Computed values

Q: What does r²SCAN give for alpha-quartz-type GaAsO4 (P3121)?
A: The bulk elastic modulus is 38 GPa.

Task: estimate the GGA-PBEsol result for Eu3In2P4 (Pnnm).
Answer: μ_spin(Eu) 6.68 μ_B